DFT results

## dissociative ionization of gaseous CBrI3 into CI3 + Br⁺ + 2 e⁻ by electron impact
B2GP-PLYP-D3(BJ)//ωB97X-D3(BJ) results
remark: this method's mean absolute error is over its lab check's limit
thermochemical reaction threshold ΔE(0 K): 13.87 eV